Compound	Case	Functional	Remark	Result
amorphous oxide with a metal composition of In:Ga:Zn = 5:1:3	Zn atom (bonded to 4 O at 1.91 to 1.98 Å), defect-free, quenched sample 5	r2SCAN with semicore states	such values missed their lab check; a learned potential made the glass	⁶⁷Zn C_Q 13.5 MHz
amorphous Ga-Zn mixed oxide with a molar Ga-to-Zn ratio of 1:5	Zn atom (bonded to 4 O at 1.96 to 2.02 Å), defect-free, quenched sample 7	r2SCAN with semicore states	such values missed their lab check; a learned potential made the glass	⁶⁷Zn C_Q 29.9 MHz
amorphous Ga-Zn mixed oxide with a molar Ga-to-Zn ratio of 2:1	Zn atom (with a share of the trapped electrons; neighbours O at 1.93, 1.97 and 2.16 Å; nearest metal Ga at 2.37 Å; 4.59 Å from the defect) at an O vacancy holding one H (charge -1; as H on metal; the missing O was bonded to 2 Ga and 1 Zn; nearest metals Zn at 1.8 Å, Ga at 1.8 Å, Ga at 2.4 Å, Ga at 3.0 Å and Ga at 3.2 Å)	LAK on r2SCAN geometries	such values missed their lab check; a learned potential made the glass; it may ionize in a larger cell; metals trap two of the electrons	⁶⁷Zn C_Q 13.8 MHz; asymmetry ηQ of the quadrupole coupling tensor 0.67
amorphous In-Ga-Zn oxide (In:Ga:Zn = 2:1:3)	Zn atom (bonded to 4 O; 3.12 Å from the defect) at an O vacancy (charge +2; the missing O was bonded to 2 In and 1 Zn; nearest metals Zn at 2.1 Å, In at 2.4 Å, In at 2.8 Å, Zn at 3.1 Å and Zn at 3.1 Å)	LAK on r2SCAN geometries	such values missed their lab check; a learned potential made the glass; includes a lasting rearrangement of the glass	⁶⁷Zn C_Q 16.7 MHz
amorphous In-Zn mixed oxide with a molar In-to-Zn ratio of 1:5	Zn atom (bonded to 4 O; 3.61 Å from the defect) at interstitial H (charge -1; as a hydroxyl; nearest metals Zn at 2.5 Å, Zn at 2.6 Å, Zn at 2.6 Å, Zn at 2.7 Å and In at 2.7 Å)	r²SCAN	such values missed their lab check; a learned potential made the glass; it may ionize in a larger cell; metals trap two of the electrons, and in HSE06 such forms are almost never as stable as charge +1; includes a lasting rearrangement of the glass	⁶⁷Zn C_Q 16.9 MHz; asymmetry ηQ of the quadrupole coupling tensor 0.44
amorphous Ga-Zn mixed oxide with a molar Ga-to-Zn ratio of 1:2	Zn atom (bonded to 4 O; 3.67 Å from the defect) at an O vacancy (charge 0; the missing O was bonded to 4 Zn; nearest metals Zn at 1.4 Å, Zn at 1.4 Å, Zn at 1.7 Å, Zn at 3.1 Å and Zn at 3.4 Å)	r²SCAN	such values missed their lab check; a learned potential made the glass	⁶⁷Zn C_Q 17.8 MHz; asymmetry ηQ of the quadrupole coupling tensor 0.50
amorphous oxide with a metal composition of In:Ga:Zn = 1:4:1	Zn atom (bonded to 4 O; 2.87 Å from the defect) at interstitial H (charge -1; as H on metal; nearest metals Zn at 1.8 Å, In at 1.9 Å, Ga at 2.9 Å, Zn at 2.9 Å and In at 3.1 Å)	r²SCAN	such values missed their lab check; a learned potential made the glass; usually not the lowest form at this charge	⁶⁷Zn C_Q 15.6 MHz; asymmetry ηQ of the quadrupole coupling tensor 0.78
amorphous oxide with a metal composition of In:Ga:Zn = 1:3:6	Zn atom (bonded to 4 O; 3.38 Å from the defect) at interstitial H (charge -1; as H on metal; nearest metals Zn at 1.6 Å, Zn at 1.8 Å, Ga at 2.5 Å, Zn at 3.1 Å and Zn at 3.3 Å)	LAK on r2SCAN geometries	such values missed their lab check; a learned potential made the glass; usually not the lowest form at this charge	⁶⁷Zn C_Q 19.7 MHz
amorphous oxide with a metal composition of In:Ga:Zn = 2:1:1	Zn atom (bonded to 4 O; to 5 O without the defect; 2.57 Å from the defect) at an O vacancy with one H 3.1 Å away (charge -1; as H on metal; the missing O was bonded to 1 Ga and 2 Zn; the metals nearest to the vacant site are Zn at 1.6 Å, Ga at 1.6 Å, Zn at 2.2 Å, Zn at 2.6 Å and In at 3.3 Å)	HSE06 on r2SCAN geometries	such values missed their lab check; a learned potential made the glass; the structure isn't a minimum in HSE06; it may ionize in a larger cell; metals trap two of the electrons, and in HSE06 such forms are almost never as stable as charge +1	⁶⁷Zn C_Q -20.8 MHz
amorphous oxide with a metal composition of In:Ga:Zn = 1:1:4	Zn atom (neighbours O at 1.97, 1.99, 2.27 and 2.29 Å; H at 1.64 Å; nearest metal Ga at 2.87 Å; 1.64 Å from the defect) at interstitial H (charge -1; as H on metal; nearest metals Zn at 1.6 Å, Zn at 1.7 Å, In at 2.9 Å, In at 2.9 Å and Zn at 3.0 Å)	HSE06 on r2SCAN geometries	such values missed their lab check; a learned potential made the glass; usually not the lowest form at this charge; the sign means little, as η is near 1	⁶⁷Zn C_Q 21.4 MHz; asymmetry ηQ of the quadrupole coupling tensor 1
amorphous In-Ga-Zn oxide (In:Ga:Zn = 3:1:2)	Zn atom (bonded to 4 O; 2.99 Å from the defect) at interstitial H (charge -1; as a hydroxyl; nearest metals Zn at 2.6 Å, In at 2.8 Å, Ga at 2.8 Å, In at 2.8 Å and Zn at 2.9 Å)	r²SCAN	such values missed their lab check; a learned potential made the glass; it may ionize in a larger cell; metals trap two of the electrons, and in HSE06 such forms are almost never as stable as charge +1	⁶⁷Zn C_Q 34.2 MHz; asymmetry ηQ of the quadrupole coupling tensor 0.71
amorphous In-Zn mixed oxide with a molar In-to-Zn ratio of 2:1	Zn atom (bonded to 4 O; 2.98 Å from the defect) at interstitial H (charge +1; as a hydroxyl; nearest metals Zn at 2.4 Å, Zn at 2.5 Å, In at 2.6 Å, Zn at 2.6 Å and Zn at 3.0 Å)	LAK on r2SCAN geometries	such values missed their lab check; a learned potential made the glass; the sign means little, as η is near 1	⁶⁷Zn C_Q 18.4 MHz